Crystal & Space group & Case & Theory & Result \\
\hline
SrPtAu4 & P-6m2 & - & DFT-PBEsol & volume 20 Å³/atom \\
intermetallic TiMnFePt & Pmmm, no. 47 & +2.4% uniaxial strain along [001], other dimensions held & DFT-PBEsol & mean density of states in a window of roughly ±0.2 eV centred on E_F 0.726 states/eV per atom; average band velocity magnitude at E_F 2.674 10⁵ m/s; spin polarisation near the Fermi level -27.30 %; largest atomic spin magnetic moment 3.088 μB; energy relative to the unstrained structure 5.543 meV/atom; axial stress under uniaxial loading (tensile positive) 5.587 GPa \\